Calculated properties

B2GP-PLYP-D3(BJ)//ωB97X-D3(BJ) predicts that the gas-phase dissociative electron attachment e⁻ + AlMe(OSiH3) → AlMe + SiH3O⁻ (remark: not checked against measurements) has a thermodynamic threshold (T = 0 K) of 1.17 eV. r2SCAN-D4//ωB97X-D3(BJ) gives Ag–Cl bond cleavage on electron attachment to gas-phase AgCl giving Cl⁻ and neutral Ag (remark: not checked against measurements) a thermodynamic threshold (T = 0 K) of -0.39 eV. ωB97M-V//ωB97X-D3(BJ) predicts that the gas-phase dissociative ionization e⁻ + MoEtCl → MoEt + Cl⁺ + 2 e⁻ (remark: not checked against measurements) has a thermodynamic threshold (T = 0 K) of 17.48 eV. ωB97M-V//ωB97X-D3(BJ) predicts that the gas-phase DEA pathway of WCl4(OH) with WCl4⁻ as the ionic fragment and OH as the neutral fragment (remark: not checked against measurements) has a thermodynamic threshold (T = 0 K) of 1.15 eV. PBE0-D3(BJ)//ωB97X-D3(BJ) predicts that the gas-phase dissociative ionization e⁻ + LaF3 → LaF2⁺ + F + 2 e⁻ (remark: not checked against measurements) has a thermodynamic threshold (T = 0 K) of 12.20 eV. B2GP-PLYP-D3(BJ)//ωB97X-D3(BJ) predicts that the gas-phase dissociative ionization e⁻ + Si(NH2)(NMe2)2 → Si(NH2)(NMe2)⁺ + NMe2 + 2 e⁻ (remark: not checked against measurements) has a thermodynamic threshold (T = 0 K) of 9.67 eV. r2SCAN-D4//ωB97X-D3(BJ) gives the gas-phase dissociative ionization e⁻ + CHF2CF2CH2F → CH2FCF2 + CHF2⁺ + 2 e⁻ (parent molecule: 1,1,2,2,3-pentafluoropropane) a thermodynamic threshold (T = 0 K) of 12.39 eV. CCSD(T)//ωB97X-D3(BJ) predicts that the gas-phase dissociative ionization e⁻ + AlH2(tBu) → AlH(tBu) + H⁺ + 2 e⁻ (remark: not checked against measurements) has a thermodynamic threshold (T = 0 K) of 17.17 eV. B2GP-PLYP-D3(BJ)//ωB97X-D3(BJ) predicts that the gas-phase DI process e⁻ + NiI(NH2) → 2e⁻ + NiI⁺ + NH2 (remark: not checked against measurements; a ground state's spin is unsure; an electronic state is unsure) has a thermodynamic threshold (T = 0 K) of 11.60 eV. r2SCAN-D4//ωB97X-D3(BJ) predicts that the gas-phase dissociative ionization e⁻ + YCl3(NCMe) → YCl3⁺ + MeCN + 2 e⁻ (NCMe: acetonitrile) (remark: not checked against measurements) has a thermodynamic threshold (T = 0 K) of 11.67 eV. PBE0-D3(BJ)//ωB97X-D3(BJ) gives the gas-phase dissociative electron attachment e⁻ + EtCpH → C7H9⁻ (SMILES C[CH]C1=CC=CC1) + H (parent molecule: 1-ethylcyclopentadiene) (remark: not checked against measurements) a thermodynamic threshold (T = 0 K) of 2.72 eV. PBE0-D3(BJ)//ωB97X-D3(BJ) predicts that the gas-phase dissociative electron attachment e⁻ + IrCp(CO)(CNMe) → IrCp(CO)⁻ + CNMe (CNMe: methyl isocyanide) (remark: not checked against measurements) has a thermodynamic threshold (T = 0 K) of 1.55 eV. ωB97M-V//ωB97X-D3(BJ) predicts that the gas-phase ion-pair formation e⁻ + GaCl2(dmae) → GaCl2⁻ + dmae⁺ (rearranged) + e⁻ (dmae: 2-dimethylaminoethoxo) (remark: not checked against measurements) has a thermodynamic threshold (T = 0 K) of 6.50 eV. CCSD(T)//ωB97X-D3(BJ) gives the gas-phase electron-impact dissociative ionization e + ClCN → CN⁺ + Cl + 2e (parent molecule: cyanogen chloride) a thermodynamic threshold (T = 0 K) of 18.30 eV. r2SCAN-D4//ωB97X-D3(BJ) predicts that the gas-phase dissociative ionization e⁻ + Al(acac)3 → Al(acac)2⁺ + acac + 2 e⁻ (acac: acetylacetonato) (remark: not checked against measurements) has a thermodynamic threshold (T = 0 K) of 9.05 eV. B2GP-PLYP-D3(BJ)//ωB97X-D3(BJ) predicts that the gas-phase ion-pair formation e⁻ + SnH2(SiH3) → SnH2⁺ (as loosely held pieces) + SiH3⁻ + e⁻ (remark: not checked against measurements) has a thermodynamic threshold (T = 0 K) of 8.12 eV. r2SCAN-D4//ωB97X-D3(BJ) predicts that the gas-phase electron-impact dissociative ionization SnH3(NH2) + e⁻ → H⁺ + SnH2(NH2) + 2e⁻ (remark: not checked against measurements) has a thermodynamic threshold (T = 0 K) of 16.52 eV. r2SCAN-D4//ωB97X-D3(BJ) gives the gas-phase dissociative electron attachment e⁻ + HfH3(SH) → HfH2(SH)⁻ (rearranged) + H (remark: not checked against measurements) a thermodynamic threshold (T = 0 K) of -0.11 eV. CCSD(T)//ωB97X-D3(BJ) predicts that the gas-phase ion-pair formation e⁻ + S(OH)(OEt) → S(OEt)⁺ + OH⁻ + e⁻ (remark: not checked against measurements) has a thermodynamic threshold (T = 0 K) of 10.02 eV. ωB97M-V//ωB97X-D3(BJ) gives ion-pair production in the gas phase (e + SiFClBrI → SiFClBr⁺ + I⁻ + e) (remark: not checked against measurements) a thermodynamic threshold (T = 0 K) of 8.14 eV. CCSD(T)//ωB97X-D3(BJ) gives the gas-phase electron-impact dissociative ionization e + SnH2(NH2)2 → SnH(NH2)2⁺ + H + 2e (remark: not checked against measurements) a thermodynamic threshold (T = 0 K) of 9.71 eV. B2GP-PLYP-D3(BJ)//ωB97X-D3(BJ) gives the gas-phase ion-pair formation e⁻ + PbMe2 → PbMe⁺ + CH3⁻ + e⁻ (remark: not checked against measurements) a thermodynamic threshold (T = 0 K) of 8.61 eV. PBE0-D3(BJ)//ωB97X-D3(BJ) gives the gas-phase ion-pair formation e⁻ + NiCp(OH) → Ni(OH)⁺ + Cp⁻ + e⁻ (remark: not checked against measurements) a thermodynamic threshold (T = 0 K) of 10.05 eV. r2SCAN-D4//ωB97X-D3(BJ) gives the gas-phase dissociative ionization e⁻ + Ru(EtCp)(CO)2 → Ru(CO)2⁺ + EtCp + 2 e⁻ (remark: not checked against measurements) a thermodynamic threshold (T = 0 K) of 11.62 eV. r2SCAN-D4//ωB97X-D3(BJ) gives the gas-phase ion-pair formation e⁻ + ZnMe(CH2Ph) → ZnMe⁻ + CH2Ph⁺ + e⁻ (remark: not checked against measurements) a thermodynamic threshold (T = 0 K) of 9.01 eV. B2GP-PLYP-D3(BJ)//ωB97X-D3(BJ) gives the gas-phase dissociative electron attachment e⁻ + SiEt → Si + C2H5⁻ (remark: not checked against measurements) a thermodynamic threshold (T = 0 K) of 3.07 eV. r2SCAN-D4//ωB97X-D3(BJ) predicts that Cl⁻ production by DEA to gas-phase NHCl with NH as the neutral fragment (remark: not checked against measurements) has a thermodynamic threshold (T = 0 K) of -0.80 eV. B2GP-PLYP-D3(BJ)//ωB97X-D3(BJ) predicts that the gas-phase ion-pair formation e⁻ + AuCl(PMe3) → AuCl⁻ + PMe3⁺ + e⁻ (remark: not checked against measurements) has a thermodynamic threshold (T = 0 K) of 8.85 eV. PBE0-D3(BJ)//ωB97X-D3(BJ) gives the gas-phase dissociative electron attachment e⁻ + SiEt(NMe2)2 → SiEt(NMe2)⁻ + NMe2 (remark: not checked against measurements) a thermodynamic threshold (T = 0 K) of 2.27 eV. ωB97M-V//ωB97X-D3(BJ) predicts that the gas-phase dissociative electron attachment e⁻ + Sn(NMe2) → Sn⁻ + NMe2 (remark: not checked against measurements) has a thermodynamic threshold (T = 0 K) of 1.36 eV. CCSD(T)//ωB97X-D3(BJ) gives the production of CHF2⁻ plus CF3O by dissociative attachment of a free electron to vapor-phase CF3OCHF2 (parent molecule: difluoromethyl trifluoromethyl ether) (remark: not checked against measurements) a thermodynamic threshold (T = 0 K) of 3.84 eV. PBE0-D3(BJ)//ωB97X-D3(BJ) predicts that H⁻ production by DEA to gas-phase InH3(PH3) with InH2(PH3) as the neutral fragment (remark: not checked against measurements) has a thermodynamic threshold (T = 0 K) of 2.38 eV.